Simulation summary

- amorphous InGaZnO4 with a low mass density of 5.24 g cm⁻³, In atom (with a share of the trapped electrons; neighbours O at 2.12, 2.20, 2.30 and 2.44 Å; nearest metal Zn at 2.60 Å; 1.69 Å from the defect) at an O vacancy (charge 0; the missing O was bonded to 1 In, 1 Ga and 1 Zn; nearest metals Zn at 1.7 Å, In at 1.7 Å, Ga at 2.8 Å, In at 3.1 Å and Ga at 3.3 Å): r2SCAN ΔSCF (remark: not checked against measurements; a learned potential made the glass) In 3d core-level binding energy shift relative to the In average in the defect-free film -0.37 eV